{"compound": "NiIrSe₆", "space_group": "P1̄", "method": "DFT-r2SCAN", "DOS effective mass md* of the conduction band [m0]": 2.1, "electron effective density of states (Nc) at 300 K [per cm³]": 7.9e+19, "energy separation to the next conduction band of the same spin [eV]": 0.61, "hole effective mass mp* [m0]": 1.6, "DOS effective mass m*_DOS (holes) [m0]": 2.8, "NV (300 K) [per cm³]": 1.2e+20}
{"compound": "LaPaV₂O₈", "space_group": "I4̄", "method": "DFT-r2SCAN", "DOS effective mass md* of the conduction band [m0]": 3.9, "electron effective density of states (Nc) at 300 K [per cm³]": 1.9e+20, "energy separation to the next conduction band of the same spin [eV]": 0.08, "exchange splitting between the conduction band minima of the two spin channels [eV]": 0.08, "hole effective mass mp* [m0]": 5.1, "DOS effective mass m*_DOS (holes) [m0]": 7.4}
{"compound": "NaIn(IO₃)₄", "space_group": "P2₁/c", "method": "r2SCAN+rVV10", "DOS effective mass md* of the conduction band [m0]": 3.7, "electron effective density of states (Nc) at 300 K [per cm³]": 1.8e+20, "energy difference between the first and second conduction bands [eV]": 0.06, "hole effective mass mp* [m0]": 2.5, "DOS effective mass m*_DOS (holes) [m0]": 2.6, "NV (300 K) [per cm³]": 1.1e+20}
{"compound": "KHgF₆", "space_group": "P1̄", "method": "DFT-r2SCAN", "DOS effective mass md* of the conduction band [m0]": 25, "electron effective density of states (Nc) at 300 K [per cm³]": 3.2e+21, "energy separation to the next conduction band of the same spin [eV]": 0.11, "hole effective mass mp* [m0]": 4.2, "DOS effective mass m*_DOS (holes) [m0]": 8.3, "NV (300 K) [per cm³]": 6.1e+20}
{"compound": "CsCaH₂F", "space_group": "P4/mmm", "method": "DFT-r2SCAN", "DOS effective mass md* of the conduction band [m0]": 0.47, "electron effective density of states (Nc) at 300 K [per cm³]": 8e+18, "energy difference between the first and second conduction bands [eV]": 1.20, "hole effective mass mp* [m0]": 0.94, "DOS effective mass m*_DOS (holes) [m0]": 1.7, "NV (300 K) [per cm³]": 5.4e+19}
{"compound": "calcite-type VBO₃", "method": "r2SCAN+U", "DOS effective mass md* of the conduction band [m0]": 1.9, "electron effective density of states (Nc) at 300 K [per cm³]": 6.4e+19, "energy separation to the next conduction band of the same spin [eV]": 0.70, "exchange splitting between the conduction band minima of the two spin channels [eV]": 1.51, "hole effective mass mp* [m0]": 6.2, "DOS effective mass m*_DOS (holes) [m0]": 12}
{"compound": "Li₃HoBi₂S₆", "space_group": "C2/m", "method": "DFT-r2SCAN", "DOS effective mass md* of the conduction band [m0]": 0.96, "electron effective density of states (Nc) at 300 K [per cm³]": 2.3e+19, "energy difference between the first and second conduction bands [eV]": 0.67, "hole effective mass mp* [m0]": 0.48, "DOS effective mass m*_DOS (holes) [m0]": 0.66, "NV (300 K) [per cm³]": 1.3e+19}
{"compound": "RbAg2SbSe4", "space_group": "I-42m", "method": "r2SCAN+rVV10", "DOS effective mass md* of the conduction band [m0]": 0.19, "electron effective density of states (Nc) at 300 K [per cm³]": 2.1e+18, "energy difference between the first and second conduction bands [eV]": 2.11, "hole effective mass mp* [m0]": 0.50, "DOS effective mass m*_DOS (holes) [m0]": 0.51, "NV (300 K) [per cm³]": 9.1e+18}
{"compound": "TlAg₂RhBr₆", "space_group": "R3̄", "method": "r2SCAN+rVV10", "DOS effective mass md* of the conduction band [m0]": 2.0, "electron effective density of states (Nc) at 300 K [per cm³]": 7.2e+19, "energy difference between the first and second conduction bands [eV]": 0.17, "hole effective mass mp* [m0]": 2.1, "DOS effective mass m*_DOS (holes) [m0]": 4.9, "NV (300 K) [per cm³]": 2.7e+20}
{"compound": "K4Sm3TbTe8", "space_group": "R-3m", "method": "r2SCAN+rVV10", "DOS effective mass md* of the conduction band [m0]": 1.0, "electron effective density of states (Nc) at 300 K [per cm³]": 2.7e+19, "energy difference between the first and second conduction bands [eV]": 0.01, "hole effective mass mp* [m0]": 0.52, "DOS effective mass m*_DOS (holes) [m0]": 1.0, "NV (300 K) [per cm³]": 2.5e+19}
{"compound": "BaFeSi₄O₁₀", "space_group": "P2₁2₁2", "method": "r2SCAN+U", "DOS effective mass md* of the conduction band [m0]": 0.33, "electron effective density of states (Nc) at 300 K [per cm³]": 4.7e+18, "energy separation to the next conduction band of the same spin [eV]": 1.41, "exchange splitting between the conduction band minima of the two spin channels [eV]": 0.19, "DOS effective mass m*_DOS (holes) [m0]": 19, "NV (300 K) [per cm³]": 2e+21}
{"compound": "C10H12CoN2O8S2", "space_group": "C2/c", "method": "r2SCAN+rVV10", "DOS effective mass md* of the conduction band [m0]": 13, "electron effective density of states (Nc) at 300 K [per cm³]": 1.2e+21, "energy separation to the next conduction band of the same spin [eV]": 0.00, "exchange splitting between the conduction band minima of the two spin channels [eV]": 0.62, "DOS effective mass m*_DOS (holes) [m0]": 15, "NV (300 K) [per cm³]": 1.5e+21}
{"compound": "Cs2NaRh3F12", "space_group": "R-3m", "method": "DFT-r2SCAN", "DOS effective mass md* of the conduction band [m0]": 13, "electron effective density of states (Nc) at 300 K [per cm³]": 1.2e+21, "energy difference between the first and second conduction bands [eV]": 0.00, "hole effective mass mp* [m0]": 8.8, "DOS effective mass m*_DOS (holes) [m0]": 23, "NV (300 K) [per cm³]": 2.8e+21}
{"compound": "ThNBr", "space_group": "P4/nmm", "method": "r2SCAN+rVV10", "DOS effective mass md* of the conduction band [m0]": 0.72, "electron effective density of states (Nc) at 300 K [per cm³]": 1.5e+19, "energy difference between the first and second conduction bands [eV]": 0.89, "hole effective mass mp* [m0]": 1.2, "DOS effective mass m*_DOS (holes) [m0]": 6.0, "NV (300 K) [per cm³]": 3.7e+20}
{"compound": "C₆H₄Ag₂N₈", "space_group": "Pna2₁", "method": "r2SCAN+rVV10", "DOS effective mass md* of the conduction band [m0]": 5.3, "electron effective density of states (Nc) at 300 K [per cm³]": 3.1e+20, "energy difference between the first and second conduction bands [eV]": 0.00, "hole effective mass mp* [m0]": 7.8, "DOS effective mass m*_DOS (holes) [m0]": 10, "NV (300 K) [per cm³]": 8e+20}
{"compound": "cascandite (CaScSi₃O₈(OH))", "method": "DFT-r2SCAN", "DOS effective mass md* of the conduction band [m0]": 10, "electron effective density of states (Nc) at 300 K [per cm³]": 8e+20, "energy difference between the first and second conduction bands [eV]": 0.00, "hole effective mass mp* [m0]": 7.2, "DOS effective mass m*_DOS (holes) [m0]": 7.8, "NV (300 K) [per cm³]": 5.5e+20}
{"compound": "Y₂Si₂O₇", "space_group": "P2₁/m", "method": "DFT-r2SCAN", "DOS effective mass md* of the conduction band [m0]": 0.50, "electron effective density of states (Nc) at 300 K [per cm³]": 8.8e+18, "energy difference between the first and second conduction bands [eV]": 0.44, "hole effective mass mp* [m0]": 5.6, "DOS effective mass m*_DOS (holes) [m0]": 6.9, "NV (300 K) [per cm³]": 4.6e+20}
{"compound": "RbNdCr₂O₈", "space_group": "P3̄m1", "method": "DFT-r2SCAN", "DOS effective mass md* of the conduction band [m0]": 3.6, "electron effective density of states (Nc) at 300 K [per cm³]": 1.7e+20, "energy difference between the first and second conduction bands [eV]": 0.00, "hole effective mass mp* [m0]": 4.3, "DOS effective mass m*_DOS (holes) [m0]": 6.6, "NV (300 K) [per cm³]": 4.3e+20}
{"compound": "BaMnBr₅", "space_group": "C2/c", "method": "r2SCAN+U+rVV10", "DOS effective mass md* of the conduction band [m0]": 7.7, "electron effective density of states (Nc) at 300 K [per cm³]": 5.4e+20, "energy separation to the next conduction band of the same spin [eV]": 0.00, "hole effective mass mp* [m0]": 1.5, "DOS effective mass m*_DOS (holes) [m0]": 2.1, "NV (300 K) [per cm³]": 7.8e+19}
{"compound": "Ag₃Bi₃NpS₈", "space_group": "R3̄m", "method": "DFT-r2SCAN", "DOS effective mass md* of the conduction band [m0]": 0.46, "electron effective density of states (Nc) at 300 K [per cm³]": 7.7e+18, "energy separation to the next conduction band of the same spin [eV]": 0.13, "exchange splitting between the conduction band minima of the two spin channels [eV]": 0.09, "hole effective mass mp* [m0]": 0.34, "DOS effective mass m*_DOS (holes) [m0]": 0.60}
{"compound": "Cs₂SnSeS₂", "space_group": "C2/m", "method": "r2SCAN+rVV10", "DOS effective mass md* of the conduction band [m0]": 0.50, "electron effective density of states (Nc) at 300 K [per cm³]": 8.9e+18, "energy difference between the first and second conduction bands [eV]": 0.23, "hole effective mass mp* [m0]": 1.9, "DOS effective mass m*_DOS (holes) [m0]": 2.8, "NV (300 K) [per cm³]": 1.1e+20}
{"compound": "C-type Er₂Si₂O₇", "method": "DFT-r2SCAN", "DOS effective mass md* of the conduction band [m0]": 0.50, "electron effective density of states (Nc) at 300 K [per cm³]": 9e+18, "energy difference between the first and second conduction bands [eV]": 1.25, "hole effective mass mp* [m0]": 3.3, "DOS effective mass m*_DOS (holes) [m0]": 4.3, "NV (300 K) [per cm³]": 2.3e+20}
{"compound": "Zr2NiRuBi2", "space_group": "I-42d", "method": "DFT-r2SCAN", "DOS effective mass md* of the conduction band [m0]": 1.1, "electron effective density of states (Nc) at 300 K [per cm³]": 3e+19, "energy difference between the first and second conduction bands [eV]": 0.00, "hole effective mass mp* [m0]": 0.65, "DOS effective mass m*_DOS (holes) [m0]": 0.60, "NV (300 K) [per cm³]": 1.2e+19}
{"compound": "RbFeF4", "space_group": "P4/mbm", "method": "r2SCAN+U", "DOS effective mass md* of the conduction band [m0]": 38, "electron effective density of states (Nc) at 300 K [per cm³]": 5.8e+21, "energy separation to the next conduction band of the same spin [eV]": 0.00, "hole effective mass mp* [m0]": 5.5, "DOS effective mass m*_DOS (holes) [m0]": 9.9, "NV (300 K) [per cm³]": 7.8e+20}
{"compound": "PdU₂S₄", "space_group": "Fdd2", "method": "DFT-r2SCAN", "DOS effective mass md* of the conduction band [m0]": 4.4, "electron effective density of states (Nc) at 300 K [per cm³]": 2.3e+20, "energy separation to the next conduction band of the same spin [eV]": 0.00, "exchange splitting between the conduction band minima of the two spin channels [eV]": 0.93, "hole effective mass mp* [m0]": 2.8, "DOS effective mass m*_DOS (holes) [m0]": 2.6}
{"compound": "Cs₂SiCl₅F", "space_group": "I4mm", "method": "r2SCAN+rVV10", "DOS effective mass md* of the conduction band [m0]": 0.65, "electron effective density of states (Nc) at 300 K [per cm³]": 1.3e+19, "energy difference between the first and second conduction bands [eV]": 2.06, "hole effective mass mp* [m0]": 2.3, "DOS effective mass m*_DOS (holes) [m0]": 4.2, "NV (300 K) [per cm³]": 2.1e+20}
{"compound": "TlScCr₂O₈", "space_group": "P3̄m1", "method": "DFT-r2SCAN", "DOS effective mass md* of the conduction band [m0]": 5.9, "electron effective density of states (Nc) at 300 K [per cm³]": 3.6e+20, "energy difference between the first and second conduction bands [eV]": 0.00, "hole effective mass mp* [m0]": 2.9, "DOS effective mass m*_DOS (holes) [m0]": 4.9, "NV (300 K) [per cm³]": 2.7e+20}
{"compound": "BaTe₃O₈", "space_group": "C2/c", "method": "DFT-r2SCAN", "DOS effective mass md* of the conduction band [m0]": 1.1, "electron effective density of states (Nc) at 300 K [per cm³]": 2.8e+19, "energy difference between the first and second conduction bands [eV]": 0.10, "hole effective mass mp* [m0]": 3.1, "DOS effective mass m*_DOS (holes) [m0]": 4.5, "NV (300 K) [per cm³]": 2.4e+20}
{"compound": "C₈HCsN₄O₂", "space_group": "P1̄", "method": "r2SCAN+rVV10", "DOS effective mass md* of the conduction band [m0]": 10, "electron effective density of states (Nc) at 300 K [per cm³]": 8.4e+20, "energy difference between the first and second conduction bands [eV]": 0.03, "hole effective mass mp* [m0]": 3.1, "DOS effective mass m*_DOS (holes) [m0]": 5.4, "NV (300 K) [per cm³]": 3.2e+20}
{"compound": "Ca₂B₈O₁₃(OH)₂", "space_group": "P1̄", "method": "DFT-r2SCAN", "DOS effective mass md* of the conduction band [m0]": 0.65, "electron effective density of states (Nc) at 300 K [per cm³]": 1.3e+19, "energy difference between the first and second conduction bands [eV]": 0.99, "hole effective mass mp* [m0]": 17, "DOS effective mass m*_DOS (holes) [m0]": 12, "NV (300 K) [per cm³]": 1.1e+21}
{"compound": "Pu₂Cl₃F₂", "space_group": "C2/m", "method": "DFT-r2SCAN", "DOS effective mass md* of the conduction band [m0]": 8.6, "electron effective density of states (Nc) at 300 K [per cm³]": 6.4e+20, "energy separation to the next conduction band of the same spin [eV]": 0.19, "exchange splitting between the conduction band minima of the two spin channels [eV]": 1.62, "hole effective mass mp* [m0]": 33, "DOS effective mass m*_DOS (holes) [m0]": 18}
{"compound": "BaGd₂ZnO₅", "space_group": "Pnma", "method": "DFT-r2SCAN", "DOS effective mass md* of the conduction band [m0]": 1.1, "electron effective density of states (Nc) at 300 K [per cm³]": 2.9e+19, "energy separation to the next conduction band of the same spin [eV]": 0.11, "hole effective mass mp* [m0]": 1.1, "DOS effective mass m*_DOS (holes) [m0]": 1.8, "NV (300 K) [per cm³]": 6.2e+19}